Computed values

[r2SCAN] BN in F-43m, Cu on B's site, net spin 2 μB at charge 0 and 1 μB at charge -1, in a metastable form at charge 0: ΔQ in the one-dimensional configuration coordinate diagram (0/-1) = 0.76 amu^½ Å, largest atomic displacement between the 0 and -1 charge states = 0.07 Å
[optB88-vdW//rev-vdW-DF2] reaction HfCp2* → Hf(Cp)* + (Cp)* on Hf/N-terminated HfN(100) (remark: this method puts whole depositions too far uphill): surface reaction energy ΔE, each adsorbate in its own cell = 0.16 eV
[LAK on r²SCAN geometries] a-In–Ga–Zn–O with cation ratio In:Ga:Zn = 2:3:1, Zn atom (with a share of the trapped electrons; neighbours O at 1.94, 1.99 and 2.00 Å; nearest metal In at 2.82 Å; 3.69 Å from the defect) at interstitial H (charge -1; as a hydroxyl; nearest metals Ga at 2.5 Å, In at 2.7 Å, In at 2.8 Å, In at 3.0 Å and Ga at 3.0 Å) (remark: such values missed their lab check; a learned potential made the glass; it may ionize in a larger cell; metals trap two of the electrons, and in HSE06 such forms are almost never as stable as charge +1): C_Q(⁶⁷Zn) = 23.7 MHz, electric-field-gradient (EFG) asymmetry η = 0.55
[rev-vdW-DF2//r²SCAN+rVV10] initially bare NbN(100), after replacing 1.3 N per nm² by O, reaction N(surface) + 1/2 O2(g) → O(surface) + 1/2 N2(g), 0.78 nm² cell (remark: not checked against measurements; a rebuilt layer, which a real surface needn't reach): cumulative average reaction energy up to this coverage, starting from zero = -1.46 eV
[binary-encounter-Bethe (BEB) theory on Hartree-Fock orbitals with an ωB97M-V threshold] gaseous SnF(NH2)2, name: diamidofluorotin (remark: this method missed its lab check): maximum total EI cross section = 9.28 Å²
[rev-vdW-DF2] SiH3SiHSiH3_ad on the Si termination of tetragonal WSi2(112) already bearing Br adatoms at an areal density of 6.4 nm⁻², lateral cell area: 1.24 nm² (remark: the surface itself rearranges; the layer rearranges into a higher form than its reference, and a lower one may exist; the layer has a lower arrangement that the search missed): q_ads (Bader) = 0.12 e, work function shift upon adsorption = -0.18 eV, top harmonic vibrational frequency of the adsorbed species = 2185 cm-1
[r²SCAN+rVV10//rev-vdW-DF2] the reaction NH3* → NH2* + H* on Ir(111) precovered with 1.9 hfac per nm², 1.61 nm² cell, hfac: hexafluoroacetylacetonate (remark: the same calculation in rev-vdW-DF2 missed its lab check on clean surfaces' barriers): activation energy (E_a) relative to the adsorbed reactant state = 1.70 eV
[r²SCAN+rVV10] t-phase ZrO2 (space group P42/nmc) with 3.12 cation% Ba and 3.12 cation% Mo, fully relaxed Zr30BaMoO64 supercell, one special quasi-random structure: average dynamical charge of Ba, Born (transverse) = 2.86 e, average dynamical charge of Zr, Born (transverse) = 5.45 e, average dynamical charge of Mo, Born (transverse) = 5.65 e, average dynamical charge of O, Born (transverse) = -2.69 e
[LDA] Pca2₁ Hf0.5Zr0.5O2 with 12.5% La on cation sites and 6.25% F on anion sites, fully relaxed Hf14Zr14La4O60F4 supercell, one special quasi-random structure: one third of the trace of the static dielectric tensor at fixed strain = 23.9, static dielectric tensor component ε_11 at fixed strain, with 1 along the long axis a = 20.6, κ along b (static, fixed strain) = 24.8, ε_c at fixed strain (static, polar axis) = 26.4
[HSE06 on r²SCAN geometries] amorphous In-Ga-Zn oxide (In:Ga:Zn = 4:2:3), O atom (bonded to 2 In and 1 Ga; 3.15 Å from the defect) at interstitial H (charge -1; as a hydroxyl; nearest metals Zn at 2.4 Å, In at 2.7 Å, In at 2.8 Å, In at 2.8 Å and Ga at 3.4 Å) (remark: such values missed their lab check; a learned potential made the glass; it may ionize in a larger cell; metals trap two of the electrons, and in HSE06 such forms are almost never as stable as charge +1; includes a lasting rearrangement of the glass): ¹⁷O QCC (C_Q) = 4.79 MHz
[r²SCAN molecular dynamics] β-Si3N4(0001) slab with 6.0 Cl atoms and 6.0 NH groups per nm², recoil ejection of N from the surface, N recoil perpendicular to and away from the surface, site 1.73 Å below the outermost atom, 3 N–Si surface bonds, cell area 1.50 nm², 0 K (remark: not checked against measurements): estimated residual outward kinetic energy of N after escape, for a recoil energy of 13.82 eV = 0.21 eV, estimated residual outward kinetic energy of N after escape, for a recoil energy of 15.63 eV = 2.71 eV
[r²SCAN+rVV10] hydroxyl-covered (0001) facet of hexagonal-phase La2O3 (10.0 OH/nm²), band of the bend of OH bonded to Hf and two La (the 3rd highest in wavenumber of 4 such; one mode per cell) at the reacting site before the step O-HfCl3* + H2O → O-HfCl2(OH)* + HCl (earlier: HfCl4 binds at O-H and loses Cl as HCl), A_cell = 1.2 nm² (remark: not checked against measurements; one of several forms of this termination; less sure, as it couples to atoms that were held): IR intensity per cell from the dynamic dipole normal to the surface = 23 km/mol